Simulation summary

- LaYAl2O6 (R32): MACE-MPA-0 (machine-learned potential) (remark: doubtful: the cell and its end members may not have kept one structure) energy of mixing from LaAlO3 and YAlO3 in the R-3c structure 8.204 meV/atom